[RPBE+D3] AuCuBr2 (P-4m2): mean electron mass = 0.17 electron masses